Calculated properties

crystal & case & functional & (+/0) thermodynamic transition level above the valence band edge [eV] & donor ionization energy (+/0) [eV] \\
\hline
tetragonal strontium tin oxide & H_i defect & r2SCAN with HSE06 band edges & 3.46 & 0.01 \\